DFT results

ZnSi [#166] | r²SCAN+D3(BJ)-ATM (remark: doubtful) | mean Fermi velocity ⟨v_F⟩: 12.03 10⁵ m/s
AuBa₂O₃ [#71] | hybrid DFT (HSE06) | lowest zone-centre optic mode frequency (negative when imaginary): 78.92 cm⁻¹